Computed values

Q: What does HSE06 give for Al5PAs3Sb (space group #5) (C2-ordered, unlike-pair fraction 50%)?
A: The energy per atom referenced to the Imm2-ordered phase with 20% unlike pairs is -2.698 meV atom⁻¹.